{"formula": "ZrAl2", "sg": "Cmmm, No. 65", "xc": "phonons alone in r2SCAN, at 300 K", "electron MFP at 300 K from r²SCAN [nm]": 14.4}
{"formula": "Hf4ZrN5", "sg": "I4/m", "xc": "phonons alone in r2SCAN, at 300 K", "electron MFP at 300 K from r²SCAN [nm]": 4.6}
{"formula": "Ta4CoAs", "sg": "I422, No. 97", "xc": "phonons alone in r2SCAN, at 300 K", "electron MFP at 300 K from r²SCAN [nm]": 6.6}
{"formula": "La4Ir2I3", "sg": "P-3m1, No. 164", "xc": "phonons alone in r2SCAN, at 300 K", "electron MFP at 300 K from r²SCAN [nm]": 2.4}
{"formula": "LiRuIn2", "sg": "Fm-3m", "xc": "phonons alone in r2SCAN, at 300 K", "electron MFP at 300 K from r²SCAN [nm]": 9.5}
{"formula": "ZrTi2Ni", "sg": "Cmcm, No. 63", "xc": "phonons alone in r2SCAN, at 300 K", "electron MFP at 300 K from r²SCAN [nm]": 4.3}
{"formula": "Sc2IrIn", "sg": "Fm-3m, No. 225", "xc": "phonons alone in r2SCAN, at 300 K", "electron MFP at 300 K from r²SCAN [nm]": 3.6}
{"formula": "Sr6RhPt", "sg": "P-31c, No. 163", "xc": "phonons alone in r2SCAN, at 300 K", "electron MFP at 300 K from r²SCAN [nm]": 12.1}
{"formula": "Sc2ZrN3", "sg": "Immm", "xc": "phonons alone in r2SCAN, at 300 K", "electron MFP at 300 K from r²SCAN [nm]": 12.9}
{"formula": "Zr3Tc2Zn", "sg": "P-3m1, No. 164", "xc": "phonons alone in r2SCAN, at 300 K", "electron MFP at 300 K from r²SCAN [nm]": 8.9}
{"formula": "Nb7B4C4", "sg": "Immm, No. 71", "xc": "phonons alone in r2SCAN, at 300 K", "electron MFP at 300 K from r²SCAN [nm]": 9.7}
{"formula": "zeta-Ta4C3", "xc": "phonons alone in r2SCAN, at 300 K", "electron MFP at 300 K from r²SCAN [nm]": 9.3}
{"formula": "ErNi2P2", "sg": "I4/mmm, No. 139", "xc": "phonons alone in r2SCAN, at 300 K", "electron MFP at 300 K from r²SCAN [nm]": 9.9}
{"formula": "La4SnTe3", "sg": "I4/mmm, No. 139", "xc": "phonons alone in r2SCAN, at 300 K", "electron MFP at 300 K from r²SCAN [nm]": 8.7}
{"formula": "Ti4Ni2As3", "sg": "Amm2, No. 38", "xc": "phonons alone in r2SCAN, at 300 K", "electron MFP at 300 K from r²SCAN [nm]": 3.0}
{"formula": "Ti3TaC4", "sg": "Pm-3m", "xc": "phonons alone in r2SCAN, at 300 K", "electron MFP at 300 K from r²SCAN [nm]": 9.7}
{"formula": "Er3CSe2", "sg": "Immm", "xc": "phonons alone in r2SCAN, at 300 K", "electron MFP at 300 K from r²SCAN [nm]": 3.6}
{"formula": "Mg6Al7", "sg": "R-3m, No. 166", "xc": "phonons alone in r2SCAN, at 300 K", "electron MFP at 300 K from r²SCAN [nm]": 11.8}
{"formula": "Ir4Cu", "sg": "R-3m, No. 166", "xc": "phonons alone in r2SCAN, at 300 K", "electron MFP at 300 K from r²SCAN [nm]": 7.9}
{"formula": "Ta4Nb2C5", "sg": "C2/m, No. 12", "xc": "phonons alone in r2SCAN, at 300 K", "electron MFP at 300 K from r²SCAN [nm]": 5.7}
{"formula": "HfTi2N3", "sg": "Immm, No. 71", "xc": "phonons alone in r2SCAN, at 300 K", "electron MFP at 300 K from r²SCAN [nm]": 3.3}
{"formula": "KSn2", "sg": "P6_3/mmc, No. 194", "xc": "phonons alone in r2SCAN, at 300 K", "electron MFP at 300 K from r²SCAN [nm]": 4.5}
{"formula": "La3Pd5", "sg": "Cmcm, No. 63", "xc": "phonons alone in r2SCAN, at 300 K", "electron MFP at 300 K from r²SCAN [nm]": 4.3}
{"formula": "TlCu4Se3", "sg": "P4/mmm, No. 123", "xc": "phonons alone in r2SCAN, at 300 K", "electron MFP at 300 K from r²SCAN [nm]": 5.1}